DFT results

the reaction RuO(MeCp)* → RuO* + (MeCp)* on Ru(0001)
functional: harmonic transition-state theory on optB88-vdW//rev-vdW-DF2
remark: the same calculation in rev-vdW-DF2 missed its lab check on barriers; DFT didn't follow the whole path
log10 of the rate constant of the forward reaction in s⁻¹ at 200 °C: 0.2
log10 of the rate constant of the forward reaction in s⁻¹ at 300 °C: 2.3
log10 of the rate constant of the forward reaction in s⁻¹ at 400 °C: 3.8
log₁₀(k_−1/s⁻¹), reverse step, per site with θ = 1 for each reacting adsorbate, T = 300 °C: 1.3

SiH3(ads) → SiH2(ads) + H(ads) on the Mo(321) surface
functional: harmonic transition-state theory on rev-vdW-DF2
remark: this method missed its lab check on barriers
log10 of the rate constant of the forward reaction in s⁻¹ at 200 °C: 12.8
log10 of the rate constant of the forward reaction in s⁻¹ at 300 °C: 12.9
log10 of the rate constant of the forward reaction in s⁻¹ at 400 °C: 13.0
log₁₀(k_−1/s⁻¹), reverse step, per site with θ = 1 for each reacting adsorbate, T = 300 °C: 8.3